Calculated properties

formula & system & functional & remark & result \\
\hline
vacancy-compensated Tb-doped Hf$_{0.5}$Zr$_{0.5}$O$_{2}$ in the antipolar Pbca structure, 18.8% Tb on cation sites, 4.69% V_O on O sites & fully relaxed, single Hf$_{13}$Zr$_{13}$Tb$_{6}$O$_{61}$ SQS & r²SCAN+rVV10 & the antipolar phase is strongly distorted; a more distorted form of the stress-free antipolar phase is lower & CN_eff(Tb) 6.7; mean bond length around Tb 2.307 angstrom; CN_eff(Hf) 6.6; mean bond length around Hf 2.132 angstrom; CN_eff(Zr) 6.5; mean bond length around Zr 2.142 angstrom \\
the reaction Mo((CH3)3CN)2(N(CH3)2)2* → Mo((CH3)3CN)(N(CH3)2)2* + (CH3)3CN* on Mo(321) precovered with 3.0 N(CH3)2 per nm² & 1.67 nm² cell & rev-vdW-DF2 & this method missed its lab check on clean surfaces' barriers; the program warned about an electronic state; an adsorbed state may be short-lived; the saddle has no imaginary mode on a rigid slab & activation energy from the adsorbed reactant 1.28 eV \\
(100) facet of AgCl & reaction Ag* + CO(g) → Ag(CO)* at a top Ag atom (originally bonded to 4 Cl), in-plane supercell area: 1.81 nm2 & HSE06-D3(BJ)//r²SCAN+rVV10 & not checked against measurements; the whole slab distorted, so it may not be the real surface & reaction energy of the ligand's uptake -0.42 eV \\
(100)-oriented Si$_{0.5}$Ge$_{0.5}$ with a bare surface (tilted dimers, p(2×2) superstructure) & N atom (bonded to 2 C and Si, and to Si of the surface) of intact adsorbed SiMe3(NMe2), 0.82 nm⁻² coverage & PBEsol ΔSCF on r²SCAN+rVV10 geometries & not checked against measurements; one random arrangement of the alloy & N 1s core-level shift relative to N bonded to 2 C and one Si in gas-phase SiMe3(NMe2) 1.43 eV \\
hydroxylated hexagonal-phase La$_{2}$O$_{3}$ (0001) (OH coverage = 10.0 nm⁻²) & reaction O-H* + O-La(C5H5)2* → (O)2La(C5H5)* + CpH (later ligand exchange; following O-H* + LaCp3 → O-La(C5H5)2* + CpH; the grafted La is bonded to one O and two OH of the surface), 1.20 nm² simulation cell & transition-state theory on HSE06-D3(BJ)//r²SCAN+rVV10 & r2SCAN+rVV10 missed its lab check on barriers; the products lie above the transition state & log10 of k in 1/s for the activated step at a temperature of 100 °C -1.7; log10 of k in 1/s for the activated step at a temperature of 200 °C 1.3; log10 of k in 1/s for the activated step at a temperature of 300 °C 3.3; log10 of k in 1/s for the activated step at a temperature of 400 °C 4.7 \\
SiH$_{2}$Cl$_{2}$* → SiHCl$_{2}$* + H* step on Si-terminated TaSi$_{2}$(10$\bar{1}$2) at a CH$_{3}$O precoverage of 7.9 nm⁻² & periodic surface cell of 1.53 square nanometres & rev-vdW-DF2 & this method missed its lab check on clean surfaces' barriers; the surface itself rearranges; the layer rearranges into a lower form than its reference; an adsorbed state may be short-lived; it may split as it lands; the layer has a lower arrangement that the search missed; counts from the reactant's rearranged layer; the top may be too high, as its layer is in a higher form than the reactant's; the search may have missed a lower arrangement of the layer; may include a further rebuilding of the surface; the barrier may be too low, as DFT didn't follow the whole path & activation energy from the adsorbed reactant 0.74 eV \\
solid Ga(iPr-guan)2H & molecular solid, space group: P21/c, formula units per primitive cell: 4, packing: hypothetical, from the Al analog & rev-vdW-DF2 & - & mean distance between bonded gallium and nitrogen atoms 2.074 angstrom; shortest intermolecular H···H distance 2.13 angstrom; min. intermol. C-H dist. 2.78 angstrom; shortest intermolecular C···C distance 3.48 angstrom; min. intermol. Ga-C dist. 4.13 angstrom \\
unsupported 4-cation-layer (100) slab cleaved from ferroelectric o-Hf$_{0.5}$Zr$_{0.5}$O$_{2}$ (Pca21) & P ∥ c, alternating Hf/Zr planes, 2 H$_{2}$O(ads)/26 Å² on each face & r²SCAN+rVV10 & this method missed its lab check & surface energy σ (mean of both faces, relative to the crystal and free H2O at 0 K) -0.1 J m-2 \\
monoclinic HfO$_{2}$ & Cu–Zr defect pair (Cu$_{\mathrm{i}}$–Zr$_{\mathrm{Hf}}$), charge 0, spin 1/2, about C1 symmetry, nucleus: Hf with 7 O at 2.07 to 2.27 Å and 1 Cu at 2.72 Å, 3.39 Å from the atom with the most spin & HSE06 & this charge is never the stable one & net unpaired spin inside the atomic Voronoi polyhedron 0.080 electrons; integrated p spin density inside the atomic PAW sphere 0.001 electrons; d-orbital spin population in the atom's PAW sphere 0.069 electrons \\
hydroxylated α-Al$_{2}$O$_{3}$(0001) slab carrying 15.3 bridging OH groups per square nanometer of surface & surface O atom (bonded to H and 2 Al, and to Al of the adsorbate; level with the adsorbate-free surface's top heavy atom) beside the adsorbed product of the step O-AlMe(OiPr)* + H2O → O-Al(OH)(OiPr)* + CH4 (earlier: AlMe2(OiPr) monomer binds at O-H and loses Me as CH4), 0.73 nm⁻² coverage & r²SCAN on r²SCAN+rVV10 geometries & the product may have lower forms & Bader charge on O in the ground state -1.52 e; Bader charge on core-ionised O, counting the hole's positive charge -0.97 e \\
beta-Si$_{3}$N$_{4}$ & H–vacancy defect pair (H$_{\mathrm{i}}$–V$_{\mathrm{Si}}$), N↑ − N↓ equivalent to 1 μB at q = -2 and 0 μB at q = -3 & HISS & one charge is never the lowest (negative U); such values missed their lab check & photoluminescence linewidth at 0 K for recombination of a conduction-band electron with the defect in charge state -2 0.66 eV; emission FWHM at 0 K for hole capture in charge state -3 0.59 eV \\
wurtzite AlN & Mo dopant on an Al site (Mo$_{\mathrm{Al}}$), charge 0, spin 1/2, about Cs symmetry, nucleus: Al with 4 N at 1.87 to 1.89 Å, 3.19 Å from the atom with the most spin, mean of 2 alike & HSE06 & the ground state is unsure; the isotropic part lacks core polarization & ²⁷Al principal hyperfine constant A$_{ii}$ (smallest in magnitude) 2.44 MHz; principal ²⁷Al hyperfine coupling of second-largest magnitude 3.08 MHz; largest-magnitude principal value of the ²⁷Al hyperfine tensor 4.35 MHz \\